When N on O's site in La2MgTiO6 (space group P21/c) (site 4e at 0.26 0.71 0.04) is calculated with r2SCAN with HSE06 band edges (remark: further charges may be stable), the number of unpaired electrons per defect of charge +3 is 0.00, the number of unpaired electrons per defect of charge +2 is 1, the number of unpaired electrons per defect of charge 0 is 1 and the number of unpaired electrons per defect of charge -1 is 0.00.
We ran DD-RSH-CAM on O on F's site in Ba(PF6)F (space group P-1) (site 2i at 0.4 0.69 0.25) and found that its (+1/0) thermodynamic transition level above the valence band edge is 3.85 eV, its (+1/0) thermodynamic transition level below the conduction band edge is 8.95 eV, its (0/-1) thermodynamic transition level above the valence band edge is 6.03 eV and its (0/-1) thermodynamic transition level below the conduction band edge is 6.77 eV.
We ran DD-RSH-CAM on Br vacancy in Y3O4Br (space group Cmcm) (remark: further charges may be stable) and found that its (+1/0) thermodynamic transition level above the valence band edge is 5.22 eV, its (+1/0) thermodynamic transition level below the conduction band edge is 1.97 eV, its (0/-1) thermodynamic transition level above the valence band edge is 5.99 eV and its (0/-1) thermodynamic transition level below the conduction band edge is 1.20 eV.
When the tantalum–vanadium anti-site defect pair in O5TaV (space group Pnma, #62) (charge: 0) is calculated with r²SCAN, the swap energy ΔE_swap for two nearby atoms is 1.61 eV.
When the GeMgMn (001) surface (space group P4/nmm, #129) (Mg-terminated, with Ge beneath) is calculated with r²SCAN, the surface energy per unit area is 0.82 J m⁻².
We ran r2SCAN with HSE06 band edges on Sn at the Bi position in Ag2BiSbSe4 (space group Imma, #74) (in the growth that favours it most) and found that its charge-state -1 formation energy (EF at the VB maximum) is 0.60 eV.
We ran HSE06 on K hopping between interstitial positions in zinc-blende AsGa (space group F-43m, #216) (+1 charge state) and found that its Em (3D) is 1.33 eV.
We ran HSE06 on a learned potential's paths on Cu migration by the vacancy mechanism in BaDyCuTe3 (space group Cmcm) (charge: 1, path: the easiest) and found that its diffusion barrier is 1.40 eV.
We ran r2SCAN+U on the CoFeLa2O6 (10-11) surface (space group R-3, #148) (terminated by half a plane of Co, with O beneath) and found that its surface energy per unit area is 1.70 J m⁻².
When the FeO7P2Sr (100) surface (space group P2_1/c, #14) (SrO-terminated, with PO beneath) is calculated with r2SCAN+U, the lowest empty surface level below the bottom of the conduction band is 0.21 eV and the average surface stress (fxx + fyy)/2 (positive in tension) is 0.3 N/m.
We ran r²SCAN on a small hole polaron in CaO11P4 (space group Cmce, #64) and found that its self-trapping energy EST is 1.38 eV, its level position above the VBM is 2.94 eV and its lattice distortion energy is 1.56 eV.
When the Ni11O13Zn2 (011) surface (space group Immm, #71) (terminated by half a plane of Zn, with O, Ni, O, Ni, O, Ni, O and Ni beneath, from the bulk band edges) is calculated with r2SCAN+U, the E_vac − E_CBM is 2.19 eV.
We ran r2SCAN with HSE06 band edges on N on O's site in Au3ScO6 (space group P-1) (site 2i at 0.32 0.65 0.67) and found that its FWHM at 300 K of the luminescence from hole capture by a centre of charge -1 is 0.50 eV.
When Sb on Sn's site in orthorhombic SrSnO3 (space group Pnma) is calculated with HSE06 (remark: further charges may be stable), the (+1/0) thermodynamic transition level above the valence band edge is 3.51 eV and the (+1/0) thermodynamic transition level below the conduction band edge is 0.02 eV.
We ran r²SCAN on La on Hf's site next to Y on Hf's site in monoclinic HfO2 (space group P21/c) (remark: the host may rearrange around La_Hf–Y_Hf(0)) and found that its (0/-2) thermodynamic transition level above the valence band edge is 0.33 eV.
When La on Zn's site in ZnInGaO4 (space group R3m) is calculated with DD-RSH-CAM (remark: further charges may be stable), the (+1/0) thermodynamic transition level above the valence band edge is 4.44 eV and the (+1/0) thermodynamic transition level below the conduction band edge is 0.03 eV.